Computed values

Calculations on InAlAsSb in Pmm2 with PET-OMat-S (machine-learned potential) yield an isotropic shear modulus μ (Hill approximation) of 26.21 GPa and a Hill-averaged Young's modulus of 66.72 GPa. Calculations on CaPbTi2O6 in Pmm2 with SevenNet-0 (machine-learned potential) yield an isotropic shear modulus μ (Hill approximation) of 36.63 GPa, a Hill-averaged Young's modulus of 92.75 GPa, a ν_H of 0.266, a longitudinal sound speed in the polycrystalline material of 4.652 km/s, a speed of sound (shear waves, polycrystal) of 2.627 km/s and an elastic Debye temperature θ_D of 363.3 K. Calculations on AlSb in #216 with DFT-LDA yield an isotropic shear modulus μ (Hill approximation) of 29.66 GPa, a Hill-averaged Young's modulus of 75.65 GPa, a second-order elastic constant C11 of 83.46 GPa, a second-order elastic constant C12 of 42.49 GPa and a second-order elastic constant C44 of 38.00 GPa. In the lab, it shows a shear modulus of 31.1 GPa (zincblende, isotropic polycrystal average), a Young's modulus of 83 GPa (polycrystal, 298 K), a C11 of 89.39 GPa (sphalerite, 300 K, ultrasonic wave propagation), a C12 of 44.27 GPa (single crystal, 300 K) and a C44 of 40.76 GPa (single crystal, 298 K). Calculations on NbO6ScSr2 in #123 with SevenNet-0 (machine-learned potential) yield an isotropic shear modulus μ (Hill approximation) of 77.26 GPa, a Hill-averaged Young's modulus of 196.9 GPa, a second-order elastic constant C11 of 296.9 GPa, a second-order elastic constant C12 of 77.94 GPa, a second-order elastic constant C13 of 74.86 GPa and a second-order elastic constant C33 of 262.9 GPa. Calculations on GaInSb2 in #156 with BLYP+D3 yield an isotropic shear modulus μ (Hill approximation) of 22.67 GPa, a Hill-averaged Young's modulus of 57.19 GPa, a second-order elastic constant C11 of 71.94 GPa, a second-order elastic constant C12 of 27.10 GPa, a second-order elastic constant C13 of 17.12 GPa and a second-order elastic constant C33 of 93.74 GPa. Calculations on LiCo2O4 in Imma with PET-OMat-S (machine-learned potential) (remark: not the ground state) yield an isotropic shear modulus μ (Hill approximation) of 56.87 GPa, a Hill-averaged Young's modulus of 147.5 GPa, a ν_H of 0.297, a longitudinal sound speed in the polycrystalline material of 6.440 km/s, a speed of sound (shear waves, polycrystal) of 3.462 km/s and an elastic Debye temperature θ_D of 544.5 K. Calculations on Al2GaIn3Sb6 in #115 with GGA-PBEsol yield an isotropic shear modulus μ (Hill approximation) of 24.48 GPa, a Hill-averaged Young's modulus of 62.77 GPa, a second-order elastic constant C11 of 85.80 GPa, a second-order elastic constant C12 of 22.24 GPa and a second-order elastic constant C13 of 36.88 GPa. With GFN1-xTB (tight binding), we obtain for Ga2Al3NAs4 in I-4m2 an isotropic shear modulus μ (Hill approximation) of 27.65 GPa, a Hill-averaged Young's modulus of 72.39 GPa, a second-order elastic constant C11 of 121.1 GPa, a second-order elastic constant C12 of 37.15 GPa, a second-order elastic constant C13 of 48.51 GPa and a second-order elastic constant C33 of 71.53 GPa. With PET-OMAD-S (machine-learned potential), we obtain for F2O4WZr in #47 an isotropic shear modulus μ (Hill approximation) of 70.58 GPa and a Hill-averaged Young's modulus of 182.4 GPa. With PET-OMAD-S (machine-learned potential), we obtain for BN2Sc in #123 an isotropic shear modulus μ (Hill approximation) of 166.5 GPa, a Hill-averaged Young's modulus of 403.5 GPa, a second-order elastic constant C11 of 541.7 GPa, a second-order elastic constant C12 of 20.47 GPa, a second-order elastic constant C13 of 140.1 GPa and a second-order elastic constant C33 of 414.0 GPa. Calculations on InAl3O6 in R3 with MACE-MPA-0 (machine-learned potential) yield an isotropic shear modulus μ (Hill approximation) of 109.0 GPa, a Hill-averaged Young's modulus of 277.2 GPa, a second-order elastic constant C11 of 382.7 GPa, a second-order elastic constant C12 of 153.5 GPa, a second-order elastic constant C13 of 105.3 GPa and a second-order elastic constant C33 of 338.7 GPa. With PET-OMat-S (machine-learned potential), we obtain for Ge2Mg8SiSn in #139 an isotropic shear modulus μ (Hill approximation) of 35.06 GPa, a Hill-averaged Young's modulus of 83.59 GPa, a second-order elastic constant C11 of 94.43 GPa, a second-order elastic constant C12 of 21.39 GPa, a second-order elastic constant C13 of 20.78 GPa and a second-order elastic constant C33 of 92.71 GPa. Calculations on MgNaSb in #129 with GGA-PBE yield an isotropic shear modulus μ (Hill approximation) of 15.64 GPa, a Hill-averaged Young's modulus of 39.38 GPa, a second-order elastic constant C11 of 62.06 GPa, a second-order elastic constant C12 of 5.98 GPa and a second-order elastic constant C13 of 14.79 GPa. With GGA-PBE, we obtain for pyrite-type RuS2 an isotropic shear modulus μ (Hill approximation) of 122.2 GPa, a Hill-averaged Young's modulus of 296.9 GPa, a second-order elastic constant C11 of 403.4 GPa, a second-order elastic constant C12 of 58.28 GPa and a second-order elastic constant C44 of 96.74 GPa. Calculations on face-centered cubic Ir with CHGNet 0.3.0 (machine-learned potential) yield an isotropic shear modulus μ (Hill approximation) of 76.32 GPa, a Hill-averaged Young's modulus of 213.5 GPa, a second-order elastic constant C11 of 432.4 GPa, a second-order elastic constant C12 of 309.7 GPa, a second-order elastic constant C44 of 88.31 GPa and a ν_H of 0.399. When it is measured, the shear modulus is 210 GPa (fcc, 298 K, annealed), the Young's modulus is 528 GPa (fcc), the C11 is 600 GPa (fcc, single crystal, 298 K), the C12 is 242 GPa (single crystal, 300 K), the C44 is 256 GPa (fcc, 298 K) and the Poisson's ratio is 0.26 (fcc, 298 K, annealed). Calculations on InB2AlN4 in P3m1 with PET-OMAD-S (machine-learned potential) yield an isotropic shear modulus μ (Hill approximation) of 88.11 GPa, a Hill-averaged Young's modulus of 232.8 GPa, a second-order elastic constant C11 of 288.6 GPa, a second-order elastic constant C12 of 188.8 GPa, a second-order elastic constant C13 of 106.4 GPa and a second-order elastic constant C33 of 615.4 GPa. Calculations on CsLaMoO5 in #129 with PET-MAD-S 1.6 (machine-learned potential) yield an isotropic shear modulus μ (Hill approximation) of 11.24 GPa, a Hill-averaged Young's modulus of 30.60 GPa, a second-order elastic constant C11 of 103.7 GPa, a second-order elastic constant C12 of 31.52 GPa, a second-order elastic constant C13 of 17.02 GPa and a second-order elastic constant C33 of 37.31 GPa. With SevenNet-l3i5 (machine-learned potential), we obtain for CdMnTi2O6 in R-3 (R-3 order with 100% unlike pairs) an isotropic shear modulus μ (Hill approximation) of 48.50 GPa, a Hill-averaged Young's modulus of 131.3 GPa, a highest Γ-point phonon frequency of the simulation cell of 704.4 cm^-1, a relative energy vs. R3 ordering of 1.994 meV atom⁻¹, a ν_H of 0.353 and a longitudinal sound speed in the polycrystalline material of 6.488 km/s. Calculations on CsO6Sn2Y in #123 with PET-OMat-S (machine-learned potential) yield an isotropic shear modulus μ (Hill approximation) of 81.22 GPa, a Hill-averaged Young's modulus of 203.6 GPa, a second-order elastic constant C11 of 241.6 GPa, a second-order elastic constant C12 of 92.61 GPa, a second-order elastic constant C13 of 72.38 GPa and a second-order elastic constant C33 of 278.6 GPa. Calculations on Ba4FeNiO8 in #7 with CHGNet 0.3.0 (machine-learned potential) yield an isotropic shear modulus μ (Hill approximation) of 15.69 GPa, a Hill-averaged Young's modulus of 42.17 GPa, a ν_H of 0.344, a longitudinal sound speed in the polycrystalline material of 3.522 km/s, a speed of sound (shear waves, polycrystal) of 1.717 km/s and an elastic Debye temperature θ_D of 220.6 K. Calculations on TaW2 in #139 with PET-OMAD-S (machine-learned potential) yield an isotropic shear modulus μ (Hill approximation) of 94.71 GPa, a Hill-averaged Young's modulus of 252.3 GPa, a second-order elastic constant C11 of 379.2 GPa, a second-order elastic constant C12 of 192.1 GPa, a second-order elastic constant C13 of 189.0 GPa and a second-order elastic constant C33 of 358.2 GPa. With SevenNet-l3i5 (machine-learned potential), we obtain for Mn2SiO4 in Fd-3m (remark: not the ground state) an isotropic shear modulus μ (Hill approximation) of 43.62 GPa, a Hill-averaged Young's modulus of 120.6 GPa, a second-order elastic constant C11 of 205.7 GPa, a second-order elastic constant C12 of 153.1 GPa, a second-order elastic constant C44 of 61.24 GPa and a ν_H of 0.382. Experiment gives Mn2SiO4 (Pnma) a Poisson's ratio of 0.315 (300 K, isotropic, derived from measured elastic moduli). Experiment gives Mn2SiO4 (olivine, Pnma) a shear modulus of 54 GPa (single crystal, 298 K, isotropic average). Calculations on LiBaGaF6 in P312 with PET-MAD-S 1.6 (machine-learned potential) yield an isotropic shear modulus μ (Hill approximation) of 22.19 GPa, a Hill-averaged Young's modulus of 58.58 GPa, a second-order elastic constant C11 of 82.93 GPa, a second-order elastic constant C12 of 36.21 GPa, a second-order elastic constant C13 of 39.94 GPa and a second-order elastic constant C33 of 90.23 GPa. Calculations on GeMg2O6Si in #146 with rigid-ion Morse (force field) yield an isotropic shear modulus μ (Hill approximation) of 88.37 GPa, a Hill-averaged Young's modulus of 230.2 GPa, a second-order elastic constant C11 of 382.4 GPa, a second-order elastic constant C12 of 158.6 GPa, a second-order elastic constant C13 of 88.77 GPa and a second-order elastic constant C33 of 327.3 GPa.